First-principles data

formula & space group & case & functional & remark & result \\
\hline
α-quartz silica & - & C–Ge defect pair (C_Si–Ge_Si), charge 0, atom: C with 4 O at 1.39 to 1.41 Å, part of the defect & HSE06 ΔSCF on r2SCAN geometries & such values missed their lab check & C 1s BE shift referenced to the carbon-on-silicon defect with charge 0 -0.18 eV \\
beta-gallium(III) oxide & C2/m, monoclinic & C–N defect pair (C_O–N_O), charge +1, on the O site with 3 Ga at 1.84 to 1.94 Å, atom: C with 1 N at 1.30 Å and 2 Ga at 1.96 to 2.06 Å, part of the defect & r2SCAN ΔSCF & such values missed their lab check; less sure, as charge may have moved towards the hole & C 1s XPS chemical shift vs. interstitial C (q = +4) -7.41 eV; final-state component of the C 1s CLS (vs. C_i with q = +4) -0.89 eV \\
silicon-I & - & C–N defect pair (C_i–N_i), charge -1, atom: C with 3 Si at 1.77 to 1.80 Å, part of the defect & r2SCAN ΔSCF & such values missed their lab check; one k-point can split like atoms by about 0.3 eV & C 1s BE shift referenced to the carbon-on-silicon defect with charge 0 -3.30 eV; initial-state term of ΔEB(C 1s) (reference: C on the Si site, defect charge 0) -3.27 eV; core-hole screening contribution to the C 1s binding-energy shift with respect to substitutional C_Si with charge 0 -0.03 eV \\
clean Si-Co-Si trilayer-terminated CoSi2(111) & - & C atom (in C4CoO4; bonded to O and Co; C-O 1.14 Å, C-Co 1.78 Å; one of 4 alike) of reacted Co2(CO)8 (split into 2 × C4CoO4 (on Co and Si)), coverage 0.91 per nm² & r2SCAN ΔSCF on r2SCAN+rVV10 geometries & not checked against measurements; other products may be lower & C 1s core-level shift relative to C bonded to O and 2 Co in gas-phase Co2(CO)8, with the work function of the adsorbate-free surface added -1.37 eV; initial-state part of the C 1s shift (relative to C bonded to O and 2 Co in gaseous Co2(CO)8, after adding the adsorbate-free surface's work function) 0.43 eV; final-state (screening) part of the C 1s shift (relative to C bonded to O and 2 Co in gaseous Co2(CO)8, after adding the adsorbate-free surface's work function) -1.80 eV \\
amorphous HfO2 with 6.7 OH per nm² & - & C atom (bonded to H, O and C, and to O of the surface) of intact adsorbed MeCHO, coverage 0.84 per nm² & HSE06 ΔSCF on r2SCAN+rVV10 geometries & not checked against measurements; one small patch, and a learned potential made the glass; a bond of the surface opens & core-level C 1s binding-energy shift (relative to C bonded to H, O and C in gaseous MeCHO) -1.66 eV \\
a-Si3N4 surface at coverages of 4.3 nm⁻² for NH2 and 4.3 nm⁻² for NH & - & C atom (in C3H9Si; bonded to 3 H and Si; one of 3 alike) of reacted SiHMe3 (split into C3H9Si (on N) and H (on Si)), coverage 0.86 per nm² & r2SCAN ΔSCF on r2SCAN+rVV10 geometries & not checked against measurements; one small patch, and a learned potential made the glass; the surface is metastable, as it has a lower form; other products may be lower & core-level C 1s binding-energy shift (relative to C bonded to 3 H and Si in gaseous SiHMe3) -1.31 eV; initial-state part of the C 1s shift (relative to C bonded to 3 H and Si in gaseous SiHMe3) -0.40 eV; final-state (screening) part of the C 1s shift (relative to C bonded to 3 H and Si in gaseous SiHMe3) -0.91 eV \\
amorphous InGaZnO4 with 6.9 OH per nm² & - & C atom (in C11H24N3Zr; bonded to H, 2 C and Zr; one of 5 alike) of reacted ZrCp(NMe2)3 (turned into C11H24N3Zr (with H from the slab, on Ga and O)), coverage 0.86 per nm² & PBEsol ΔSCF on r2SCAN+rVV10 geometries & not checked against measurements; one small patch, and a learned potential made the glass; the surface is metastable, as it has a lower form; other products may be lower & core-level C 1s binding-energy shift (relative to C bonded to H, 2 C and Zr in gaseous ZrCp(NMe2)3) -0.08 eV \\
clean AlN(10-10) & - & C atom (bonded to H and 2 C) of intact adsorbed acetylacetone (enol), coverage 1.08 per nm² & HSE06 ΔSCF on r2SCAN+rVV10 geometries & not checked against measurements; at best metastable, as a reacted form is lower & C 1s XPS chemical shift vs. C bonded to H and 2 C in the free acetylacetone (Hacac) molecule -1.24 eV \\